{"compound": "Li2Ga2Se3Te", "space_group": "C2", "system": "-1% biaxial strain in the (010) plane", "method": "DFT (PBEsol)", "remark": "without LO-TO splitting", "highest-frequency Γ mode without LO–TO splitting [cm-1]": 349}
{"compound": "Ag₂GeTe₃", "space_group": "Cmc2₁", "method": "DFT (PBEsol)", "remark": "doubtful: differences from other cells or methods may come from unequal k-meshes, smearings or other settings", "directionally averaged lattice thermal conductivity κ_L at 300 K [W m-1 K-1]": 0.887, "Tr(κ_L)/3 at 300 K with zero isotopic mass variance [W m-1 K-1]": 0.891}